With r2SCAN, we obtain for an O atom (bonded to 2 In and 1 Zn; 2.87 Å from the defect) at interstitial H (charge -1; as H on metal; nearest metals Zn at 1.7 Å, Ga at 1.9 Å, Zn at 2.6 Å, Ga at 2.9 Å and In at 3.0 Å) in non-crystalline In–Ga–Zn oxide with [In]:[Ga]:[Zn] = 1:2:1 (remark: not checked against measurements; a learned potential made the glass; usually not the lowest form at this charge; includes a lasting rearrangement of the glass; without the cell's charged background, about 0.2 eV higher per unit of positive charge; with the core hole its sign may differ) an O 1s binding energy shift without final-state effects, relative to the O average in the defect-free film of -0.29 eV and an initial-state O 1s core-level binding energy shift relative to the same atom in the defect-free structure of -0.25 eV.
Calculations on an O atom (bonded to 3 Ga; 2.19 Å from the defect) at an O vacancy holding two H (charge +2; as one H on metal and a hydroxyl; the missing O was bonded to 2 In and 2 Ga; nearest metals Ga at 1.8 Å, In at 2.0 Å, Ga at 2.4 Å, In at 2.6 Å and In at 3.7 Å) in a-InGaZnO4 obtained at a quenching rate of 270 K ps⁻¹ with r2SCAN (remark: not checked against measurements; a learned potential made the glass; without the cell's charged background, about 0.2 eV higher per unit of positive charge; with the core hole its sign may differ) yield an O 1s binding energy shift without final-state effects, relative to the O average in the defect-free film of 0.65 eV and an initial-state O 1s core-level binding energy shift relative to the same atom in the defect-free structure of 0.85 eV.
With r2SCAN, we obtain for an O atom (of a hydroxyl; neighbours Ga at 1.94 Å (which has 5 O), In at 2.18 Å (6 O), In at 2.54 Å (6 O); H at 1.022 Å; 1.02 Å from the defect) at interstitial H (charge +1; as a hydroxyl; nearest metals Ga at 2.4 Å, Ga at 2.5 Å, In at 2.5 Å, In at 2.6 Å and Ga at 3.1 Å) in In-Ga-O in the amorphous phase (In:Ga at. ratio 1:1) (remark: not checked against measurements; a learned potential made the glass; without the cell's charged background, about 0.2 eV higher per unit of positive charge; with the core hole its sign may differ) an O 1s binding energy shift without final-state effects, relative to the O average in the defect-free film of 0.71 eV and an initial-state O 1s core-level binding energy shift relative to the same atom in the defect-free structure of 1.15 eV.